DFT (r2SCAN) gives the (2-1-12) facet of SrGeTeO6 (No. 149) a surface energy per unit area of 1.0 J/m².
DFT (r2SCAN) gives the (001) surface of Sc4GeTe4 (C2/m) a surface energy per unit area of 0.3 J/m².
DFT (r2SCAN) gives the (1 1 0) facet of Ga2Zn2Pr (No. 139) a surface energy per unit area of 1.3 J/m².
r2SCAN+U+rVV10 predicts that the (1 2 0) facet of orthorhombic Ni3As2O8 has a surface energy per unit area of 1.5 J/m².
DFT (r2SCAN) gives the (11-20) surface of Ti10In3Sb3 (P-62m) a surface energy per unit area of 1.6 J/m².
DFT (r2SCAN) predicts that the (1 1 1) facet of Ga3Nb5 (No. 140) has a surface energy per unit area of 2.3 J/m².
DFT (r2SCAN) gives the (0 0 1) facet of Pd2BaS4 (No. 11) (remark: perhaps lowered by a distortion) a surface energy per unit area of 0.3 J/m².
r2SCAN+rVV10 gives the (0001) facet of Bi4Te3S3 (No. 160) a surface energy per unit area of 0.2 J/m².
DFT (r2SCAN) gives the (001) surface of AgAl3P2Te2 (P-4m2) (remark: may be polar) a surface energy per unit area of 0.8 J/m².
DFT (r2SCAN) gives the (201) surface of Rb5Sb2P2 (C2/m) a surface energy per unit area of 0.2 J/m².
DFT (r2SCAN) gives the (010) surface of Ta13W3 (Amm2) a surface energy per unit area of 2.8 J/m².
r2SCAN+rVV10 predicts that the (1 1 1) facet of Ag3GeTe4 (No. 221) has a surface energy per unit area of 0.6 J/m².
DFT (r2SCAN) gives the (0 1 1) facet of GeS2 (No. 43) a surface energy per unit area of 0.2 J/m².
DFT (r2SCAN) predicts that the (0 0 1) facet of Co4Mn3Ge (No. 139) has a surface energy per unit area of 2.0 J/m².
DFT (r2SCAN) gives the (3 0 1) facet of Th2S3-type Ti2O3 (No. 62) (remark: perhaps lowered by a distortion) a surface energy per unit area of 1.6 J/m².
r2SCAN+rVV10 gives the (31-1) surface of AgCd2InSe4 (Cm) a surface energy per unit area of 0.5 J/m².
DFT (r2SCAN) gives the (0 1 0) facet of Zn4Ge2O10 (No. 44) a surface energy per unit area of 0.9 J/m².
r2SCAN+rVV10 gives the (1 1 -1) facet of Fe5B2 (No. 15) a surface energy per unit area of 2.9 J/m².
DFT (r2SCAN) gives the (0 1 1) facet of PdPbBr6 (No. 15) a surface energy per unit area of 0.1 J/m².
DFT (r2SCAN) gives the (10-11) facet of Ga3ZnTi5 (No. 193) a surface energy per unit area of 1.9 J/m².
DFT (r2SCAN) gives the (10-17) surface of Rh3Cu (R-3m) a surface energy per unit area of 2.3 J/m².
r2SCAN+rVV10 predicts that the (1 1 -1) facet of ZrAg2F7 (No. 15) has a surface energy per unit area of 0.6 J/m².
DFT (PBEsol) gives the (21-31) facet of Ag15Sr2Na2 (No. 166) a surface energy per unit area of 0.9 J/m².
DFT (r2SCAN) predicts that the (0001) surface of Y8C3N (R-3m) has a surface energy per unit area of 0.8 J/m².